With MACE-MPA-0 (machine-learned potential), we obtain for Pb2TaO4 (space group I4/mmm, No. 139) a lowest optical phonon at the zone centre (negative if imaginary) of -77.87 cm⁻¹.
Calculations on Cd5ZnS4Te2 (space group P3m1) with PET-MAD-S 1.6+D3(BJ) (machine-learned potential) yield a lowest optical phonon at the zone centre (negative if imaginary) of 18.93 cm⁻¹.
Calculations on NaInGa4Se8 (space group P-42m) with PBEsol yield a lowest optical phonon at the zone centre (negative if imaginary) of 33.09 cm⁻¹.
Calculations on C16H10ZnN4O2 (space group P-1, No. 2) (at p = 3 GPa) with rVV10 yield a lowest optical phonon at the zone centre (negative if imaginary) of -63.88 cm⁻¹.